Computed values

We ran HSE06 on Al vacancy in amorphous Al3O3N (mean over sites) (remark: this method failed its lab check in oxides; a learned potential made the glass) and found that its (-/2-) level relative to the valence band maximum is 1.97 eV, its (-/2-) level's depth below the conduction band minimum is 2.60 eV, its (2-/3-) level relative to the valence band maximum is 2.41 eV, its (2-/3-) level's depth below the conduction band minimum is 2.16 eV, its (-/3-) level relative to the valence band maximum is 2.19 eV and its (-/3-) level's depth below the conduction band minimum is 2.38 eV.